Simulation summary

rhombohedral ordered In0.75Al0.25As in #160 (+2.4% uniaxial strain along [11-20]) was studied in SOGGA (remark: without LO-TO splitting), where its highest zone-center phonon frequency equals 350 cm⁻¹. ZrV2TaN4 in P2/m was studied in SevenNet-0 (machine-learned potential) (remark: without LO-TO splitting), where its highest zone-center phonon frequency equals 502 cm⁻¹. tetragonal ordered GaAs0.25P0.75 in #121 was studied in PBEsol (remark: without LO-TO splitting), where its highest zone-center phonon frequency equals 373 cm⁻¹. cubic NbInF6 in #225 was studied in r2SCAN (remark: without LO-TO splitting), where its highest zone-center phonon frequency equals 667 cm⁻¹. omega-phase columbium was studied in HSE06 (remark: without LO-TO splitting), where its highest zone-center phonon frequency equals 203 cm⁻¹. Within r2SCAN, trigonal Cs3F2Br in #164 (on the lattice of Cs3F2Cl) (remark: without LO-TO splitting) is found to have a highest zone-center phonon frequency of 208 cm⁻¹. Within r2SCAN, orthorhombic AlZn2Cu3 in #65 (on the lattice of Au3Zn2Al) (remark: without LO-TO splitting) is found to have a highest zone-center phonon frequency of 194 cm⁻¹. Within PET-OMAD-S+D3(BJ) (machine-learned potential), trigonal Cu2NaKSe2 in #164 (-3% biaxial strain in the (0001) plane) (remark: without LO-TO splitting) is found to have a highest zone-center phonon frequency of 276 cm⁻¹.